DFT results

According to r²SCAN+rVV10, LaCrCl3F3 [Fmm2] has a max. atomic spin moment m_s of 2.527 μB.